Computed values

crystal  functional  average DOS within approximately ±0.4 eV of the Fermi level [states/eV per atom]
NaCl-type indium(II) telluride  DFT (PBE)  0.464